Calculations on the Cu interstitial adjacent to substitutional Ge on the Si site in alpha-quartz SiO2 (charge state 0, total spin 1/2, approximate point group C1) with DD-PBE0 on HSE06 geometries (remark: this charge is never the stable one) yield a total copper spin population of 0.29 electrons, a total germanium spin population of 0.28 electrons, a total oxygen spin population of 0.42 electrons and a total silicon spin population of 0.01 electrons. Calculations on the Cu interstitial adjacent to substitutional Sn on the Hf site in monoclinic HfO2 (space group P21/c) (charge state +2, total spin 1/2, approximate point group C1) with r²SCAN on HSE06 geometries yield a total copper spin population of 0.58 electrons, a total hafnium spin population of -0.01 electrons, a total oxygen spin population of 0.43 electrons and a total tin spin population of 0.00 electrons. With r²SCAN on HSE06 geometries, we obtain for Cu on Zn's site next to In on Zn's site in wurtzite ZnO (space group P63mc) (charge +1, spin 1/2, about C1 symmetry) a total copper spin population of 0.68 electrons, a total indium spin population of 0.00 electrons, a total oxygen spin population of 0.30 electrons and a total zinc spin population of 0.02 electrons. With PBEsol on HSE06 geometries, we obtain for Cu on Y's site in cubic Y2O3 (space group Ia-3) (charge +2, spin 1, on the Y site with 6 O at a mean 2.28 Å, about C1 symmetry) (remark: a lower, rearranged state exists) a total copper spin population of 0.05 electrons, a total oxygen spin population of 1.99 electrons and a total yttrium spin population of -0.04 electrons.